DFT results

amorphous In-Zn oxide (In:Zn = 1:5), H atom (neighbours Zn at 1.65 Å (which has 3 O), Zn at 1.68 Å (3 O); nearest O at 2.71 and 2.74 Å) at an O vacancy holding two H (charge +1; as two H on metals; the missing O was bonded to 4 Zn; nearest metals Zn at 1.8 Å, Zn at 1.9 Å, Zn at 2.3 Å, Zn at 2.4 Å and Zn at 3.1 Å)
functional: LAK on r2SCAN geometries
remark: a learned potential made the glass; the structure isn't a minimum in HSE06; this form is never the stable one in HSE06
s-channel spin population in the atom's projector augmented-wave sphere: 0.001 electrons

amorphous ternary oxide containing gallium and zinc in a mole ratio of 1 to 1, Zn atom (neighbours O at 2.00, 2.01, 2.02, 2.19 and 2.45 Å; H at 1.72 Å; nearest metal Ga at 2.95 Å; 1.72 Å from the defect) at interstitial H (charge 0; as H on metal; nearest metals Zn at 1.7 Å, Zn at 1.8 Å, Ga at 3.2 Å, Ga at 3.3 Å and Ga at 3.3 Å)
functional: HSE06 on r2SCAN geometries
remark: a learned potential made the glass; the structure isn't a minimum in HSE06; this form is never the stable one in HSE06
s-channel spin population in the atom's projector augmented-wave sphere: -0.008 electrons
p-projected spin density integrated over the atomic PAW sphere: 0.003 electrons
d-projected spin population within the atomic PAW sphere: 0.081 electrons

amorphous ternary oxide containing gallium and zinc in a mole ratio of 5 to 1, O atom (neighbours Ga at 1.84 Å (which has 3 O), Ga at 1.87 Å (4 O), Zn at 2.20 Å (5 O), Zn at 2.23 Å (5 O); 2.95 Å from the defect) at an O vacancy (charge +1; the missing O was bonded to 3 Ga; nearest metals Ga at 1.7 Å, Ga at 1.9 Å, Ga at 2.1 Å, Ga at 2.8 Å and Zn at 3.1 Å)
functional: DFT (r2SCAN)
remark: a learned potential made the glass; this form is never the stable one in HSE06
s-channel spin population in the atom's projector augmented-wave sphere: 0.004 electrons
p-projected spin density integrated over the atomic PAW sphere: 0.056 electrons

amorphous multicomponent oxide with In, Ga and Zn cations in a mole ratio of 2:1:2, O atom (neighbours Zn at 1.90 Å (which has 3 O), In at 2.07 Å (5 O), In at 2.07 Å (4 O); 3.07 Å from the defect) at an O vacancy (charge +1; the missing O was bonded to 1 In and 3 Zn; nearest metals Zn at 1.6 Å, Zn at 1.9 Å, In at 2.5 Å, Zn at 3.2 Å and Zn at 3.5 Å)
functional: LAK on r2SCAN geometries
remark: a learned potential made the glass; this form is never the stable one in HSE06
s-channel spin population in the atom's projector augmented-wave sphere: 0.003 electrons
p-projected spin density integrated over the atomic PAW sphere: 0.033 electrons